DFT results

Within r2SCAN on r2SCAN+rVV10 geometries, a Cl atom (bonded to Si of the surface) of reacted HfCl4 (split into Cl3FHf (with F from the slab, on F) and Cl (on Si)) on Si(100)-(2×1), with one F on each dimer atom (coverage 0.85 per nm²) (remark: other products may be lower) is found to have a Cl Bader charge (ground state) of -0.72 e, a final-state Bader charge of Cl, including the core-hole charge of -0.01 e and a core-hole-induced increase in the adsorbate's Bader electron count (overestimates CT) of 0.24.
Within r2SCAN on r2SCAN+rVV10 geometries, a Cl atom (in C3H7ClSi; bonded to Si; accepting an H bond from O) of the adsorbed product of the step O-H* + O-Si(nPr)Cl2* → (O)2Si(nPr)Cl* + HCl (earlier: Si(nPr)Cl3 binds at O-H and loses Cl as HCl) on amorphous SiO2 surface with OH at an areal density of 4.1 nm⁻² (adsorbed at a surface density of 0.69 × 10¹⁴ per cm²) (remark: one small patch, and a learned potential made the glass; the surface is metastable, as it has a lower form; the product may have lower forms) is found to have a Cl Bader charge (ground state) of -0.76 e, a final-state Bader charge of Cl, including the core-hole charge of 0.03 e and a core-hole-induced increase in the adsorbate's Bader electron count (overestimates CT) of 0.13.
A Cl atom (in Cl3Si; bonded to Si, and to Hf of the surface; one of 2 alike) of the adsorbed product of the step O-H* + SiCl4 → O-SiCl3* + HCl on hydroxylated m-HfO2(-111) slab with 2.3 singly coordinated and 2.3 bridge-bonded OH groups per nm² of surface (adsorbed at a surface density of 0.76 × 10¹⁴ per cm²) was studied in r2SCAN on r2SCAN+rVV10 geometries (remark: the product may have lower forms), where its Cl Bader charge (ground state) equals -0.72 e, its final-state Bader charge of Cl, including the core-hole charge equals 0.00 e, its core-hole-induced increase in the adsorbate's Bader electron count (overestimates CT) equals 0.20 and its CLS_max − CLS_min for Cl 2p3/2 over like atoms (initial state) equals 0.19 eV.
Within r2SCAN on r2SCAN+rVV10 geometries, a Cl atom (bonded to Zr; accepting an H bond from O; Cl-Zr 2.59 Å; one of 3 alike) of intact adsorbed ZrCl4 on amorphous InGaZnO4 surface with OH at an areal density of 6.9 nm⁻² (adsorbed at a surface density of 0.86 × 10¹⁴ per cm²) (remark: one small patch, and a learned potential made the glass; the surface is metastable, as it has a lower form; a bond of the surface opens) is found to have a Cl Bader charge (ground state) of -0.71 e, a final-state Bader charge of Cl, including the core-hole charge of -0.01 e, a core-hole-induced increase in the adsorbate's Bader electron count (overestimates CT) of 0.16 and a CLS_max − CLS_min for Cl 2p3/2 over like atoms (initial state) of 0.11 eV.
A Cl atom (bonded to 3 W of the surface; one of 3 alike) of reacted Si2Cl6 (split into ClSi (on W), Cl2Si (on W) and 3 × Cl (on W)) on bare W(110) (coverage 0.88 per nm²) was studied in r2SCAN on r2SCAN+rVV10 geometries (remark: other products may be lower), where its Cl Bader charge (ground state) equals -0.61 e, its final-state Bader charge of Cl, including the core-hole charge equals -0.11 e, its core-hole-induced increase in the adsorbate's Bader electron count (overestimates CT) equals 0.59 and its CLS_max − CLS_min for Cl 2p3/2 over like atoms (initial state) equals 0.16 eV.
Within r2SCAN on r2SCAN+rVV10 geometries, a Cl atom (in Cl2Si; bonded to Si) of reacted SiCl4 (split into Cl2Si (on O and Ru) and 2 × Cl (on Ru)) on O-precovered Ru(0001) (0.25 ML, hcp sites, 2×2) (adsorbed at a surface density of 0.99 × 10¹⁴ per cm²) (remark: other products may be lower) is found to have a Cl Bader charge (ground state) of -0.74 e, a final-state Bader charge of Cl, including the core-hole charge of -0.04 e and a core-hole-induced increase in the adsorbate's Bader electron count (overestimates CT) of 0.75.
A Cl atom (bonded to Si, and to Ru of the surface; one of 2 alike) of intact adsorbed SiCl4 on clean RuAl(110) (adsorbed at a surface density of 1.00 × 10¹⁴ per cm²) was studied in r2SCAN on r2SCAN+rVV10 geometries (remark: at best metastable, as a reacted form is lower), where its Cl Bader charge (ground state) equals -0.73 e, its final-state Bader charge of Cl, including the core-hole charge equals -0.16 e and its core-hole-induced increase in the adsorbate's Bader electron count (overestimates CT) equals 0.55.
Within r2SCAN on r2SCAN+rVV10 geometries, a Cl atom (in Cl3Hf; bonded to Hf; accepting an H bond from N; one of 3 alike) of the adsorbed product of the step N-H* + HfCl4 → N-HfCl3* + HCl on AlN(10-10), with one NH2 on each top Al and one H on each top N (coverage 1.08 per nm²) (remark: the product may have lower forms) is found to have a Cl Bader charge (ground state) of -0.70 e, a final-state Bader charge of Cl, including the core-hole charge of 0.04 e, a core-hole-induced increase in the adsorbate's Bader electron count (overestimates CT) of 0.18 and a CLS_max − CLS_min for Cl 2p3/2 over like atoms (initial state) of 0.27 eV.
A Cl atom (bonded to Si of the surface) of reacted MoOCl4 (split into Cl3MoO (on Ni and Si) and Cl (on Si)) on pristine NiSi(010) in the Pnma setting with b as the smallest lattice parameter (adsorbed at a surface density of 0.89 × 10¹⁴ per cm²) was studied in r2SCAN on r2SCAN+rVV10 geometries (remark: the thin slab distorts; the surface is metastable, as it has a lower form; other products may be lower), where its Cl Bader charge (ground state) equals -0.74 e, its final-state Bader charge of Cl, including the core-hole charge equals -0.07 e and its core-hole-induced increase in the adsorbate's Bader electron count (overestimates CT) equals 0.48.
Within r2SCAN on r2SCAN+rVV10 geometries, a Cl atom (in Cl3Ge; bonded to Ge, and to Si of the surface) of reacted GeCl4 (split into Cl3Ge (on Co and Si) and Cl (on Co and Si)) on clean CoSi2(111) with the surface stacking sequence Si/Co/Si (adsorbed at a surface density of 0.91 × 10¹⁴ per cm²) (remark: other products may be lower) is found to have a Cl Bader charge (ground state) of -0.68 e, a final-state Bader charge of Cl, including the core-hole charge of -0.07 e and a core-hole-induced increase in the adsorbate's Bader electron count (overestimates CT) of 0.55.
Within r2SCAN on r2SCAN+rVV10 geometries, a Cl atom (in Cl3Hf; bonded to Hf; Cl-Hf 2.34 Å) of the adsorbed product of the step O-H* + HfCl4 → O-HfCl3* + HCl on hydroxylated anatase TiO2(001) surface (4.7 terminal OH/nm²) (adsorbed at a surface density of 0.78 × 10¹⁴ per cm²) (remark: the real surface's full reconstruction is left out; the product may have lower forms) is found to have a Cl Bader charge (ground state) of -0.61 e, a final-state Bader charge of Cl, including the core-hole charge of 0.11 e and a core-hole-induced increase in the adsorbate's Bader electron count (overestimates CT) of 0.16.
A Cl atom (bonded to Mo) of intact adsorbed MoO2Cl2 on clean Ge(100)-p(2×2) with buckled dimers (adsorbed at a surface density of 0.78 × 10¹⁴ per cm²) was studied in r2SCAN on r2SCAN+rVV10 geometries (remark: less sure, as electrons probably drifted into a level that the hole pulls down), where its final-state Bader charge of Cl, including the core-hole charge equals 0.10 e and its core-hole-induced increase in the adsorbate's Bader electron count (overestimates CT) equals 0.50.